Calculated properties

shorted Hf$_{0.5}$Zr$_{0.5}$O$_{2}$-based FeCAP (Pca21 phase, (111) orientation) with Pt(111) electrodes, 6 cation planes thick, ordered alloy, fcc Pt strained to fit the film, abrupt single-domain model, polarization counted from cubic fluorite, with W in place of all the outermost cations and 1 O added for each outermost cation at its top interface, polarized toward the top interface by r2SCAN+rVV10 (remark: the same calculation in HSE06 missed its lab check; an electrode reconstructed; the film became distorted at an interface) -> φ$_{Bn}$ at the interface where P points from the electrode into the film 2.32 eV, n-type SBH (polarization into the interface) 1.82 eV, p-type SBH (polarization away from the interface) 2.35 eV, Schottky barrier for holes Φ$_{Bp}$ (P toward the contact) 2.85 eV
wurtzite ZnO(0001) thin film sandwiched between RhAl(110) electrodes under short-circuit conditions, 8-cation-plane slab, RhAl in the CsCl structure epitaxially strained to the slab, atomically abrupt contacts, no domain walls by r2SCAN+rVV10 (remark: the same calculation in HSE06 missed its lab check; the electrode is strained by up to 6.0%; carriers spilled into the film in r2SCAN+rVV10, so barriers and fields reflect a pinned band edge, not the interface) -> φ$_{Bn}$ at the interface where P points from the electrode into the film -1.00 eV, n-type SBH (polarization into the interface) 0.23 eV, p-type SBH (polarization away from the interface) 2.19 eV, Schottky barrier for holes Φ$_{Bp}$ (P toward the contact) 0.96 eV
wurtzite Al$_{0.67}$Sc$_{0.33}$N(0001) grown on W(110) and capped with Al(111), under short-circuit conditions, 8 cation planes thick, ordered alloy with zigzag chains of the rarer cation, bcc W and fcc Al strained to fit the film, abrupt single-domain model, polarized away from the top interface by TASK on r2SCAN+rVV10 geometries (remark: the same calculation in HSE06 missed its lab check; an electrode reconstructed) -> φ$_{Bn}$ at the interface where P points from the electrode into the film 1.32 eV, n-type SBH (polarization into the interface) 1.86 eV, p-type SBH (polarization away from the interface) 2.73 eV, Schottky barrier for holes Φ$_{Bp}$ (P toward the contact) 2.20 eV
short-circuited Ag(111)/wurtzite Ga$_{0.67}$Sc$_{0.33}$N(0001)/Ag(111) capacitor, 8 cation layers thick, ordered alloy with minority cations in zigzag chains, fcc Ag strained to match the film, abrupt interfaces, single domain by PBEsol on r2SCAN+rVV10 geometries (remark: the same calculation in HSE06 missed its lab check) -> φ$_{Bn}$ at the interface where P points from the electrode into the film 2.10 eV, n-type SBH (polarization into the interface) 1.39 eV, p-type SBH (polarization away from the interface) 0.90 eV, Schottky barrier for holes Φ$_{Bp}$ (P toward the contact) 1.61 eV
shorted capacitor of polar (Pca21) ZrO2 (001) on Ti-ended TiN(111) and under Mo(110), 8 cation planes thick, rock-salt TiN and bcc Mo strained to fit the film, abrupt single-domain model, polarization counted from cubic fluorite, polarized toward the top interface by LDA on r2SCAN+rVV10 geometries (remark: the same calculation in HSE06 missed its lab check) -> φ$_{Bn}$ at the interface where P points from the electrode into the film 0.71 eV, n-type SBH (polarization into the interface) 1.24 eV, p-type SBH (polarization away from the interface) 3.11 eV, Schottky barrier for holes Φ$_{Bp}$ (P toward the contact) 2.57 eV
short-circuited Nb(111)/wurtzite Al$_{0.67}$Sc$_{0.33}$N(0001)/Nb(111) capacitor, 8 cation monolayers, alloy ordered with zigzag chains of the minor cation, misfit taken up by straining the bcc Nb, atomically abrupt interfaces, no domain walls by r2SCAN+rVV10 (remark: the same calculation in HSE06 missed its lab check; the electrode is strained by up to 5.3%) -> φ$_{Bn}$ at the interface where P points from the electrode into the film 1.09 eV, n-type SBH (polarization into the interface) 0.88 eV, p-type SBH (polarization away from the interface) 2.19 eV, Schottky barrier for holes Φ$_{Bp}$ (P toward the contact) 2.40 eV
PbZr$_{0.5}$Ti$_{0.5}$O$_{3}$(001) thin-film capacitor (polar tetragonal P4mm phase) with Ni-terminated NiAl(001) electrodes at zero bias (short circuit), 16 cation planes thick, ending in (Zr,Ti)O2 below and PbO above, ordered alloy, CsCl-type NiAl strained to fit the film, abrupt single-domain model, polarized away from the top interface by RPBE on r2SCAN+rVV10 geometries (remark: the same calculation in HSE06 missed its lab check; carriers spilled into the film in r2SCAN+rVV10, so barriers and fields reflect a pinned band edge, not the interface) -> φ$_{Bn}$ at the interface where P points from the electrode into the film 1.47 eV, n-type SBH (polarization into the interface) -0.19 eV, p-type SBH (polarization away from the interface) 1.05 eV, Schottky barrier for holes Φ$_{Bp}$ (P toward the contact) 2.71 eV
tetragonal P4mm PbTiO$_{3}$(001) ferroelectric capacitor with Cu(001) electrodes under short-circuit boundary conditions, 17 cation planes, terminated by TiO$_{2}$, fcc Cu electrodes lattice-matched to the film by strain, abrupt single-domain supercell by spin-polarized r2SCAN+rVV10 on geometries relaxed without spin (remark: the same calculation in HSE06 missed its lab check; the electrode is strained by up to 8.7%; carriers spilled into the film in r2SCAN+rVV10, so barriers and fields reflect a pinned band edge, not the interface) -> φ$_{Bn}$ at the interface where P points from the electrode into the film 0.55 eV, n-type SBH (polarization into the interface) -0.45 eV, p-type SBH (polarization away from the interface) 1.41 eV, Schottky barrier for holes Φ$_{Bp}$ (P toward the contact) 2.41 eV
a shorted capacitor of polar (Pca21) Hf0.5Zr0.5O2 (001) between Ti-ended TiN(111) electrodes, 8 cation planes thick, ordered alloy, rock-salt TiN strained to fit the film, abrupt single-domain model, polarization counted from cubic fluorite, with Zr in place of all the outermost cations at its top interface, polarized toward the top interface by RPBE on r2SCAN+rVV10 geometries (remark: the same calculation in HSE06 missed its lab check; electrons in the film probably pin an interface's barrier) -> φ$_{Bn}$ at the interface where P points from the electrode into the film 0.73 eV, n-type SBH (polarization into the interface) 0.32 eV, p-type SBH (polarization away from the interface) 3.41 eV, Schottky barrier for holes Φ$_{Bp}$ (P toward the contact) 3.83 eV
a shorted capacitor of tetragonal (P4mm) PbZr0.5Ti0.5O3 (001) between Co-ended CoAl(001) electrodes, 17 cation planes thick, ending in PbO, ordered alloy, CsCl-type CoAl strained to fit the film, abrupt single-domain model by PBEsol with a finer k-mesh on r2SCAN+rVV10 geometries (remark: the same calculation in HSE06 missed its lab check; sensitive to spin) -> φ$_{Bn}$ at the interface where P points from the electrode into the film 1.07 eV, n-type SBH (polarization into the interface) 0.34 eV, p-type SBH (polarization away from the interface) 1.33 eV, Schottky barrier for holes Φ$_{Bp}$ (P toward the contact) 2.06 eV
ferroelectric Pca2_1 ZrO$_{2}$(001) film sandwiched between Ti-terminated TiN(111) electrodes under short-circuit conditions, 8 cation planes thick, rock-salt TiN strained to fit the film, abrupt single-domain model, polarization counted from cubic fluorite, with 1/2 O added for each outermost cation at its top interface, polarized toward the top interface by PBEsol with a finer k-mesh on r2SCAN+rVV10 geometries (remark: the same calculation in HSE06 missed its lab check) -> φ$_{Bn}$ at the interface where P points from the electrode into the film 0.76 eV, n-type SBH (polarization into the interface) 0.31 eV, p-type SBH (polarization away from the interface) 3.08 eV, Schottky barrier for holes Φ$_{Bp}$ (P toward the contact) 3.54 eV
shorted capacitor of wurtzite Al$_{0.67}$Sc$_{0.33}$N (0001) on Pt(111) and under Pd(111), 8 cation planes thick, ordered alloy with zigzag chains of the rarer cation, fcc Pt and fcc Pd strained to fit the film, abrupt single-domain model, polarized toward the top interface by r2SCAN+rVV10 (remark: the same calculation in HSE06 missed its lab check) -> φ$_{Bn}$ at the interface where P points from the electrode into the film 1.82 eV, n-type SBH (polarization into the interface) 1.80 eV, p-type SBH (polarization away from the interface) 1.45 eV, Schottky barrier for holes Φ$_{Bp}$ (P toward the contact) 1.47 eV
ferroelectric Pca2_1 Hf$_{0.5}$Zr$_{0.5}$O$_{2}$(001) film sandwiched between O-terminated IrO$_{2}$(100) electrodes under short-circuit conditions, 8 cation planes thick, ordered alloy, rutile IrO2 strained to fit the film, abrupt single-domain model, polarization counted from cubic fluorite, with 1/2 O removed for each outermost cation at its top interface, polarized toward the top interface by spin-polarized r2SCAN+rVV10 on geometries relaxed without spin (remark: the same calculation in HSE06 missed its lab check; an electrode reconstructed; the film became distorted at an interface) -> φ$_{Bn}$ at the interface where P points from the electrode into the film 3.62 eV, n-type SBH (polarization into the interface) 1.77 eV, p-type SBH (polarization away from the interface) 0.98 eV, Schottky barrier for holes Φ$_{Bp}$ (P toward the contact) 2.83 eV
a shorted capacitor of wurtzite Al0.67Sc0.33N (0001) on Pt(111) and under Zr-ended ZrN(111), 8 cation planes thick, ordered alloy with zigzag chains of the rarer cation, fcc Pt and rock-salt ZrN strained to fit the film, abrupt single-domain model, polarized toward the top interface by r2SCAN+rVV10 (remark: the same calculation in HSE06 missed its lab check) -> φ$_{Bn}$ at the interface where P points from the electrode into the film 1.68 eV, n-type SBH (polarization into the interface) 0.40 eV, p-type SBH (polarization away from the interface) 1.33 eV, Schottky barrier for holes Φ$_{Bp}$ (P toward the contact) 2.61 eV
a shorted capacitor of polar (Pca21) HfO2 (001) between Zr-ended ZrB2(0001) electrodes, 8 cation planes thick, AlB2-type ZrB2 strained to fit the film, abrupt single-domain model, polarization counted from cubic fluorite by r2SCAN+rVV10 (remark: the same calculation in HSE06 missed its lab check) -> φ$_{Bn}$ at the interface where P points from the electrode into the film 1.15 eV, n-type SBH (polarization into the interface) 0.51 eV, p-type SBH (polarization away from the interface) 3.78 eV, Schottky barrier for holes Φ$_{Bp}$ (P toward the contact) 4.42 eV
shorted capacitor of tetragonal (P42/nmc) ZrO2 (100) between O-ended RuO2(100) electrodes, 8 cation planes thick, clamped to the polar phase's lattice, pseudocubic indices, fourfold axis in the plane along the polar phase's long axis, rutile RuO2 strained to fit the film, single domain by HSE06 band edges on the r2SCAN+rVV10 line-up (remark: this method missed its lab check; an electrode reconstructed; an interface reacted; sensitive to spin) -> n-type Schottky barrier height Φ$_{Bn}$ (mean of the two interfaces) 3.12 eV, average p-type Schottky barrier height of the two interfaces 2.60 eV
shorted Hf$_{0.5}$Zr$_{0.5}$O$_{2}$-based FeCAP (Pca21 phase, (111) orientation) with Rh(111) electrodes, 6 cation planes thick, ordered alloy, fcc Rh strained to fit the film, abrupt single-domain model, polarization counted from cubic fluorite, with 1/2 N added for each outermost cation at its top interface, polarized toward the top interface by RPBE on r2SCAN+rVV10 geometries (remark: the same calculation in HSE06 missed its lab check) -> φ$_{Bn}$ at the interface where P points from the electrode into the film 1.90 eV, n-type SBH (polarization into the interface) 2.12 eV, p-type SBH (polarization away from the interface) 2.24 eV, Schottky barrier for holes Φ$_{Bp}$ (P toward the contact) 2.03 eV
tetragonal P4mm BaTiO$_{3}$(001) ferroelectric capacitor with Pt(001) electrodes under short-circuit boundary conditions, 17 cation planes, BaO-terminated, fcc Pt strained to the film, abrupt single-domain model, Pb in place of all the outermost cations at the top interface, polarized away from the top interface by HSE06 band edges on the r2SCAN+rVV10 line-up (remark: this method missed its lab check) -> φ$_{Bn}$ at the interface where P points from the electrode into the film 1.21 eV, n-type SBH (polarization into the interface) 1.53 eV, p-type SBH (polarization away from the interface) 2.13 eV, Schottky barrier for holes Φ$_{Bp}$ (P toward the contact) 1.81 eV
a shorted capacitor of wurtzite Al0.67Sc0.33N (0001) on Pt(111) and under Hf-ended HfN(111), 8 cation planes thick, ordered alloy with zigzag chains of the rarer cation, fcc Pt and rock-salt HfN strained to fit the film, abrupt single-domain model, polarized away from the top interface by HSE06 band edges on the r2SCAN+rVV10 line-up (remark: this method missed its lab check) -> φ$_{Bn}$ at the interface where P points from the electrode into the film 1.24 eV, n-type SBH (polarization into the interface) 2.59 eV, p-type SBH (polarization away from the interface) 3.08 eV, Schottky barrier for holes Φ$_{Bp}$ (P toward the contact) 1.72 eV
wurtzite Zn$_{0.67}$Mg$_{0.33}$O(0001) capacitor with W-terminated WN(0001) electrodes under short-circuit boundary conditions, t = 8 cation planes, ordered alloy with the scarcer cation in zigzag chains, WN (NiAs structure) with in-plane lattice set to the film's, uniformly polarized by PBEsol with a finer k-mesh on r2SCAN+rVV10 geometries (remark: the same calculation in HSE06 missed its lab check; an interface reacted; carriers spilled into the film in r2SCAN+rVV10, so barriers and fields reflect a pinned band edge, not the interface) -> φ$_{Bn}$ at the interface where P points from the electrode into the film -0.68 eV, n-type SBH (polarization into the interface) -0.87 eV, p-type SBH (polarization away from the interface) 2.29 eV, Schottky barrier for holes Φ$_{Bp}$ (P toward the contact) 2.49 eV
short-circuited Pt(111)/wurtzite Al$_{0.67}$Sc$_{0.33}$N(0001)/Pt(111) capacitor, N = 8 cation planes, ordered alloy, minority cation in zigzag chains, fcc Pt strained to the film, abrupt monodomain model, Sc in all outermost cation sites at the top interface, polarization directed toward the bottom interface by PBEsol on r2SCAN+rVV10 geometries (remark: the same calculation in HSE06 missed its lab check) -> φ$_{Bn}$ at the interface where P points from the electrode into the film 1.94 eV, n-type SBH (polarization into the interface) 1.77 eV, p-type SBH (polarization away from the interface) 0.74 eV, Schottky barrier for holes Φ$_{Bp}$ (P toward the contact) 0.91 eV
short-circuited Mo(110)/wurtzite Al$_{0.67}$Sc$_{0.33}$N(0001)/Mo(110) capacitor, 8 cation planes thick, ordered alloy with zigzag chains of the rarer cation, bcc Mo strained to fit the film, abrupt single-domain model, with Ta in place of the metal of the electrode's first plane at its top interface, polarized toward the top interface by TASK on r2SCAN+rVV10 geometries (remark: the same calculation in HSE06 missed its lab check) -> φ$_{Bn}$ at the interface where P points from the electrode into the film 1.39 eV, n-type SBH (polarization into the interface) 1.85 eV, p-type SBH (polarization away from the interface) 2.60 eV, Schottky barrier for holes Φ$_{Bp}$ (P toward the contact) 2.14 eV
a shorted capacitor of polar (Pca21) Hf0.5Zr0.5O2 (001) between W(110) electrodes, 8 cation planes thick, ordered alloy, bcc W strained to fit the film, abrupt single-domain model, polarization counted from cubic fluorite, with V in place of all the outermost cations and 1/2 O added for each outermost cation at its top interface, polarized away from the top interface by RPBE on r2SCAN+rVV10 geometries (remark: the same calculation in HSE06 missed its lab check; sensitive to spin) -> φ$_{Bn}$ at the interface where P points from the electrode into the film 1.82 eV, n-type SBH (polarization into the interface) 1.81 eV, p-type SBH (polarization away from the interface) 2.37 eV, Schottky barrier for holes Φ$_{Bp}$ (P toward the contact) 2.38 eV
Mo/o-Hf$_{0.5}$Zr$_{0.5}$O$_{2}$/Mo stack in short circuit ((001)-oriented Pca2_1 film, (110)-oriented metal), 8 cation planes thick, ordered alloy, bcc Mo strained to fit the film, abrupt single-domain model, polarization relative to cubic fluorite, Al replacing the metal in the top electrode's first plane, P pointing toward the top interface by r2SCAN+rVV10 (remark: the same calculation in HSE06 missed its lab check) -> φ$_{Bn}$ at the interface where P points from the electrode into the film 1.44 eV, n-type SBH (polarization into the interface) 0.52 eV, p-type SBH (polarization away from the interface) 3.14 eV, Schottky barrier for holes Φ$_{Bp}$ (P toward the contact) 4.06 eV
a shorted capacitor of tetragonal (P4mm) PbZr0.5Ti0.5O3 (001) between Ni(001) electrodes, 16 cation planes thick, ending in (Zr,Ti)O2 below and PbO above, ordered alloy, fcc Ni strained to fit the film, single domain, polarized toward the top interface by r2SCAN+rVV10 (remark: the same calculation in HSE06 missed its lab check) -> φ$_{Bn}$ at the interface where P points from the electrode into the film 1.52 eV, n-type SBH (polarization into the interface) 1.06 eV, p-type SBH (polarization away from the interface) 1.29 eV, Schottky barrier for holes Φ$_{Bp}$ (P toward the contact) 1.75 eV
Ru/o-ZrO$_{2}$/Ru stack in short circuit ((111)-oriented Pca2_1 film, (0001)-oriented metal), 6 cation planes thick, hcp Ru strained to fit the film, abrupt single-domain model, polarization counted from cubic fluorite, with 1/2 O removed and 1/2 F added for each outermost cation at its top interface, polarized toward the top interface by PBEsol on r2SCAN+rVV10 geometries (remark: the same calculation in HSE06 missed its lab check) -> φ$_{Bn}$ at the interface where P points from the electrode into the film 1.34 eV, n-type SBH (polarization into the interface) 1.46 eV, p-type SBH (polarization away from the interface) 2.45 eV, Schottky barrier for holes Φ$_{Bp}$ (P toward the contact) 2.33 eV
a shorted capacitor of polar (Pca21) Hf0.5Zr0.5O2 (111) between Ir(111) electrodes, 6 cation planes thick, ordered alloy, fcc Ir strained to fit the film, abrupt single-domain model, polarization counted from cubic fluorite, with 1/2 O added for each outermost cation at its top interface, polarized away from the top interface by PBEsol on r2SCAN+rVV10 geometries (remark: the same calculation in HSE06 missed its lab check) -> φ$_{Bn}$ at the interface where P points from the electrode into the film 2.51 eV, n-type SBH (polarization into the interface) 1.99 eV, p-type SBH (polarization away from the interface) 1.48 eV, Schottky barrier for holes Φ$_{Bp}$ (P toward the contact) 2.00 eV
a shorted capacitor of tetragonal (P4mm) BaTiO3 (001) between V(001) electrodes, 17 cation planes thick, ending in BaO, bcc V strained to fit the film, started as one domain, polarity named as it started by PBEsol on r2SCAN+rVV10 geometries (remark: the same calculation in HSE06 missed its lab check; the electrode is strained by up to 5.9%; the film split into two opposed domains, so its polarization and field are only means; carriers spilled into the film in r2SCAN+rVV10, so barriers and fields reflect a pinned band edge, not the interface; rough, as the potential in the film isn't linear) -> φ$_{Bn}$ at the interface where P points from the electrode into the film -0.46 eV, n-type SBH (polarization into the interface) -0.48 eV, p-type SBH (polarization away from the interface) 2.21 eV, Schottky barrier for holes Φ$_{Bp}$ (P toward the contact) 2.23 eV
ferroelectric Pca2_1 HfO$_{2}$(001) film sandwiched between Ti-terminated TiN(111) electrodes under short-circuit conditions, 8 cation planes thick, rock-salt TiN strained to fit the film, abrupt single-domain model, polarization counted from cubic fluorite, with 1 O removed for each outermost cation at its top interface, polarized away from the top interface by HSE06 band edges on the r2SCAN+rVV10 line-up (remark: this method missed its lab check) -> φ$_{Bn}$ at the interface where P points from the electrode into the film 1.79 eV, n-type SBH (polarization into the interface) 1.73 eV, p-type SBH (polarization away from the interface) 4.35 eV, Schottky barrier for holes Φ$_{Bp}$ (P toward the contact) 4.41 eV
WZ Zn$_{0.67}$Mg$_{0.33}$O(0001) between (0001)-oriented zirconium plates with no voltage across them, 8 cation planes across the film, ordered cation sublattice with zigzag chains of the minority species, film's in-plane lattice imposed on hcp Zr, no domain walls by RPBE on r2SCAN+rVV10 geometries (remark: the same calculation in HSE06 missed its lab check; an interface reacted; carriers spilled into the film in r2SCAN+rVV10, so barriers and fields reflect a pinned band edge, not the interface) -> φ$_{Bn}$ at the interface where P points from the electrode into the film -0.89 eV, n-type SBH (polarization into the interface) -0.07 eV, p-type SBH (polarization away from the interface) 2.71 eV, Schottky barrier for holes Φ$_{Bp}$ (P toward the contact) 1.88 eV
RuAl(110)/Pca2_1-Hf$_{0.5}$Zr$_{0.5}$O$_{2}$(001)/RuAl(110) heterostructure under short-circuit boundary conditions, 8 cation planes thick, ordered alloy, CsCl-type RuAl strained to fit the film, abrupt single-domain model, polarization counted from cubic fluorite, with 1 O added for each outermost cation at its top interface, polarized toward the top interface by PBEsol on r2SCAN+rVV10 geometries (remark: the same calculation in HSE06 missed its lab check) -> φ$_{Bn}$ at the interface where P points from the electrode into the film 1.38 eV, n-type SBH (polarization into the interface) 1.33 eV, p-type SBH (polarization away from the interface) 2.67 eV, Schottky barrier for holes Φ$_{Bp}$ (P toward the contact) 2.71 eV
WZ Ga$_{0.67}$Sc$_{0.33}$N(0001) between (0001)-oriented hafnium plates with no voltage across them, 8 cation planes across the film, ordered cation sublattice with zigzag chains of the minority species, film's in-plane lattice imposed on hcp Hf, no domain walls by r2SCAN+rVV10 (remark: the same calculation in HSE06 missed its lab check; an interface reacted; rough, as the potential in the film isn't linear) -> φ$_{Bn}$ at the interface where P points from the electrode into the film 0.83 eV, n-type SBH (polarization into the interface) 1.28 eV, p-type SBH (polarization away from the interface) 2.59 eV, Schottky barrier for holes Φ$_{Bp}$ (P toward the contact) 2.14 eV